Q: What does PET-OMat-S (machine-learned potential) give for SrRh<sub>2</sub>Bi<sub>2</sub> (100) [P2<sub>1</sub>/m, monoclinic] (9.6 Å thick)?
A: The surface formation energy is 0.54 J/m2.

Q: What does r2SCAN meta-GGA give for Ba<sub>2</sub>Au (100) [I4/mcm, tetragonal] (7.8 Å thick)?
A: The work function φ is 2.34 eV.

Task: estimate the r2SCAN meta-GGA result for BaCuAgO2 [C2/c].
Answer: electron band mass 1.29 mₑ

Q: What does HSE06 hybrid DFT give for a neutral sodium vacancy in CsNa<sub>2</sub>As [Pmmn, orthorhombic] (32-atom supercell)?
A: The theoretical maximum gap around the Fermi energy is 0.728 eV and the theoretical highest occupied to lowest unoccupied eigenvalue gap is 0.000 eV.

Q: What does r2SCAN+rVV10 give for a neutral Bi vacancy in Na3Sr2CaSb2Bi [Amm2] (36-atom cell, from the pure elements) (remark: doubtful: it includes the strain energy of another functional's geometry)?
A: The formation enthalpy is 3.38 eV.

Task: estimate the r2SCAN meta-GGA result for mercury replacing gallium in GaAl<sub>2</sub>P<sub>2</sub>Sb [I-4m2, tetragonal] (1 of 5 replaced).
Answer: unit-cell parameter a 4.010 Å, c-axis lattice parameter 17.47 Å, mean distance between the dopant and its 4 nearest neighbours 2.566 Å and relative variation of the volume per atom 1.059 %

Task: estimate the optB88-vdW result for gallium replacing tin (11-fold site) in Sr<sub>3</sub>Sn<sub>5</sub> [Cmcm, orthorhombic] (1 of 20 replaced) (remark: doubtful: it includes the strain energy of another functional's geometry).
Answer: substitution energy 0.14 eV

Task: estimate the SevenNet-l3i5 (machine-learned potential) result for SrAl<sub>2</sub>Ge<sub>2</sub>O<sub>8</sub> (10-11) [P-3, trigonal] (11.9 Å thick).
Answer: surface formation energy 1.01 J/m2

Task: estimate the DFT-LDA result for a neutral phosphorus vacancy in Rb<sub>2</sub>AsP<sub>2</sub> [Fmmm, orthorhombic] (30-atom supercell, elemental reference states) (remark: doubtful: it includes the strain energy of another functional's geometry).
Answer: formation enthalpy 1.31 eV

Task: estimate the HSE06 hybrid DFT result for BeCdHgTe<sub>3</sub> (010) [Cm, monoclinic] (6.5 Å thick).
Answer: electron affinity (EA) 3.46 eV

Task: estimate the r2SCAN meta-GGA result for a neutral Ge vacancy in Hf3Co4Ge2Si2 [Immm] (33-atom cell).
Answer: near-Fermi-level density of states (DOS, window half-width ≈ 0.4 eV) 0.625 states/eV per atom

Q: What does optB88-vdW give for Ag12In6Sn [R-3]?
A: The near-Fermi-level density of states (DOS, window half-width ≈ 0.4 eV) is 0.323 states/eV per atom.

Q: What does HSE06 hybrid DFT give for Pb<sub>2</sub>Ca<sub>2</sub>SbBiS [I4mm, tetragonal]?
A: The formation energy per atom is -0.70 eV atom⁻¹.

Q: What does r2SCAN meta-GGA give for FeCo<sub>6</sub>Ni<sub>5</sub> [Immm, orthorhombic] (remark: without LO-TO splitting)?
A: The highest Γ-point phonon frequency is 281 cm⁻¹.

Task: estimate the MACE-MPA-0 (machine-learned potential) result for a neutral Tl-on-Na antisite (site 2 of 2) in Na2AgTlF6 [R3] (30-atom cell, from the pure elements).
Answer: formation enthalpy 1.98 eV

Q: What does HSE06 hybrid DFT give for a neutral gold-on-scandium antisite in ScVAu<sub>4</sub> [P4/mmm, tetragonal] (24-atom supercell, elemental reference states) (remark: doubtful: it includes the strain energy of another functional's geometry)?
A: The formation enthalpy is 2.99 eV.

Q: What does DFT (PBEsol) give for the (110) surface of Nb2VMo [Fm-3m] (4.5 Å film)?
A: The work function φ is 4.52 eV.

Q: What does HSE12s give for Mn5Si [P-62m]?
A: The theoretical E<sub>g</sub> is 0.00 eV.

Task: estimate the DFT (PBEsol) result for a neutral iridium vacancy (site 1 of 2) in LiIr<sub>2</sub>AgO<sub>6</sub> [R3, rhombohedral] (40-atom supercell).
Answer: near-Fermi-level density of states (DOS, window half-width ≈ 0.4 eV) 0.604 states/eV per atom

Q: What does r2SCAN meta-GGA give for boron replacing carbon (next to 3 Ta and 3 Zr) in Zr<sub>2</sub>Ta<sub>2</sub>WC<sub>5</sub> [C2/m, monoclinic] (1 of 15 replaced)?
A: The unit-cell parameter a is 5.557 Å, the unit-cell edge length b is 3.209 Å, the c-axis lattice parameter is 13.23 Å, the mean distance between the dopant and its 6 nearest neighbours is 2.309 Å and the relative variation of the volume per atom is 0.620 %.

Q: What does r2SCAN meta-GGA give for Fe<sub>6</sub>BSi<sub>2</sub> [P31m, trigonal]?
A: The near-Fermi-level density of states (DOS, window half-width ≈ 0.4 eV) is 0.421 states/eV per atom, the spin polarization ratio near the Fermi energy is -54.06 % and the max. atomic spin moment m<sub>s</sub> is 2.487 μ_B.

Task: estimate the DFT (PBEsol) result for NbCrP (10-10) [P-62m, hexagonal] (22.1 Å thick).
Answer: mean NN distance 2.406 Å, separation of the film's two opposite outermost atomic planes 20.68 Å and minimum interatomic distance 2.270 Å

Task: estimate the optB88-vdW result for a neutral nickel-on-palladium antisite in HfPdNiAl [P-6m2, hexagonal] (32-atom supercell, elemental reference states) (remark: doubtful: it includes the strain energy of another functional's geometry).
Answer: formation enthalpy 0.24 eV

Task: estimate the DFT (PBEsol) result for CsNaTlBi [R3m, rhombohedral].
Answer: average volume per atom 39.3 Å³/atom